Computed values

Rb2PdI2Br2 (space group Pmm2) was studied in r2SCAN+rVV10, where its effective hole mass parallel to a equals 1.3 m_e, its hole effective mass along b equals 3.0 m_e and its hole effective mass along the c axis equals 4.1 m_e.